rhombohedral AuN2Nb (space group R-3m, rhombohedral) was studied in PET-OMAD-S (machine-learned potential) (remark: without LO-TO splitting), where its highest zone-center phonon equals 718 cm-1. tetragonal CaScSn6 (space group P4/mmm, tetragonal) was studied in PET-OMat-S (machine-learned potential) (remark: without LO-TO splitting), where its highest zone-center phonon equals 164 cm-1. Within PET-OMat-S (machine-learned potential), orthorhombic CuGaSe4Sn (space group Imma, orthorhombic) (remark: without LO-TO splitting) is found to have a highest zone-center phonon of 214 cm-1. BaPtHgGa2 (space group I-4m2) was studied in PET-OMat-S (machine-learned potential) (remark: without LO-TO splitting), where its highest zone-center phonon equals 169 cm-1. triclinic C18H12Br4 (space group P-1, triclinic) was studied in rVV10 (remark: without LO-TO splitting), where its highest zone-center phonon equals 3128 cm-1. Within PET-OMAD-S (machine-learned potential), rhombohedral B4MoNb2Zr (space group R-3m, rhombohedral) (remark: without LO-TO splitting) is found to have a highest zone-center phonon of 644 cm-1. rhombohedral B2NpSi (space group R-3m, rhombohedral) was studied in PET-OMat-S (machine-learned potential) (remark: without LO-TO splitting), where its highest zone-center phonon equals 857 cm-1. tetragonal CaMgSi2Zn (space group I-4m2, tetragonal) was studied in MACE-MPA-0 (machine-learned potential) (remark: without LO-TO splitting), where its highest zone-center phonon equals 374 cm-1. Mg5SSe4 (space group Immm) was studied in DFT-PBEsol (remark: without LO-TO splitting), where its highest zone-center phonon equals 312 cm-1. rhombohedral Lu3Sb8Y5 (space group R-3m, rhombohedral) was studied in MACE-MPA-0 (machine-learned potential) (remark: without LO-TO splitting), where its highest zone-center phonon equals 169 cm-1. orthorhombic C2Hf7N2Ti (space group Pmm2, orthorhombic) was studied in MACE-MPA-0 (machine-learned potential) (remark: without LO-TO splitting), where its highest zone-center phonon equals 548 cm-1. tetragonal As4CaIr4La (space group P4/mmm, tetragonal) was studied in PET-MAD-S 1.6 (machine-learned potential) (remark: without LO-TO splitting), where its highest zone-center phonon equals 256 cm-1. Within MACE-MPA-0+D3(BJ) (machine-learned potential), MgHgTe2 (space group C2/c) (remark: without LO-TO splitting) is found to have a highest zone-center phonon of 238 cm-1. Within MACE-MPA-0 (machine-learned potential), tetragonal Al5Cu3IrNi (space group P4mm, tetragonal) (remark: without LO-TO splitting) is found to have a highest zone-center phonon of 353 cm-1. Within PET-OMAD-S (machine-learned potential), tetragonal CuPdSn4 (space group P4/mmm, tetragonal) (remark: without LO-TO splitting) is found to have a highest zone-center phonon of 161 cm-1. monoclinic In2NaNi2 (space group C2/m, monoclinic) was studied in hybrid DFT (HSE06) (remark: without LO-TO splitting), where its highest zone-center phonon equals 254 cm-1. Within DFT-PBEsol, orthorhombic HfO2Se2Zr (space group Pmm2, orthorhombic) (under 2.5 GPa) (remark: without LO-TO splitting) is found to have a highest zone-center phonon of 506 cm-1. cubic CoGeHfLi (space group F-43m, cubic) was studied in DFT (r2SCAN) (remark: without LO-TO splitting), where its highest zone-center phonon equals 466 cm-1. tetragonal Ba2CdCu2Mg4Zn (space group P4mm, tetragonal) was studied in PET-OMat-S (machine-learned potential) (remark: without LO-TO splitting), where its highest zone-center phonon equals 214 cm-1. Within SevenNet-0 (machine-learned potential), rhombohedral CoSi2Ti2V (space group R3m, rhombohedral) (remark: without LO-TO splitting) is found to have a highest zone-center phonon of 367 cm-1. Sc4PtAg2Ga (space group R-3m) was studied in DFT-PBEsol (remark: without LO-TO splitting), where its highest zone-center phonon equals 228 cm-1. orthorhombic Au7PtSc (space group Imm2, orthorhombic) was studied in SevenNet-0 (machine-learned potential) (remark: without LO-TO splitting), where its highest zone-center phonon equals 191 cm-1. monoclinic HfS3SeSn (space group Pm, monoclinic) was studied in rev-vdW-DF2 (remark: without LO-TO splitting), where its highest zone-center phonon equals 311 cm-1. TiCo2Al5 (space group P2/m) was studied in hybrid DFT (HSE06) (remark: without LO-TO splitting), where its highest zone-center phonon equals 459 cm-1. Ba2SrMoO6 (space group Fm-3m) was studied in DFT (r2SCAN) (remark: without LO-TO splitting), where its highest zone-center phonon equals 821 cm-1. hexagonal CaRh3Sn2 (space group P6/mmm, hexagonal) was studied in DFT (LDA) (remark: without LO-TO splitting), where its highest zone-center phonon equals 273 cm-1. Within PET-OMat-S (machine-learned potential), tetragonal CdIn2Zr5 (space group I4/mmm, tetragonal) (remark: without LO-TO splitting) is found to have a highest zone-center phonon of 193 cm-1. Within PET-OMat-S (machine-learned potential), Zr4CoPt3Ge4 (space group Pm) (remark: without LO-TO splitting) is found to have a highest zone-center phonon of 257 cm-1. Within EAM (force field), cubic Laves phase Co2Zr (remark: without LO-TO splitting) is found to have a highest zone-center phonon of 378 cm-1. Within MACE-MPA-0 (machine-learned potential), tetragonal Ge2MgPdPt (space group I-4m2, tetragonal) (remark: without LO-TO splitting) is found to have a highest zone-center phonon of 262 cm-1. orthorhombic Ga6OS2Se6 (space group Imm2, orthorhombic) was studied in SevenNet-0 (machine-learned potential) (remark: without LO-TO splitting), where its highest zone-center phonon equals 698 cm-1. Within PET-OMat-S (machine-learned potential), Zr4MoC4 (space group I4/m) (remark: without LO-TO splitting) is found to have a highest zone-center phonon of 664 cm-1.